Calculated properties

Ta4Au in I4/m, no. 87 | DFT (PBEsol) | volume 18 Å³/atom
Mg3Zn4Se7 in R3m, no. 160 | DFT (r2SCAN) | volume 24 Å³/atom